Calculated properties

Q: What does DFT-PBEsol give for AlN2Sc (space group P-4m2) ((001) plane strained biaxially by +2%)?
A: The lattice parameter a is 3.317 Å, the lattice parameter c is 4.517 Å, the D_calc is 3.339 g/cc, the mean nearest-neighbour (NN) spacing is 1.976 Å, the shortest Al–neighbor distance in the first coordination shell is 1.944 Å and the maximum first-shell bond length around aluminum is 1.944 Å.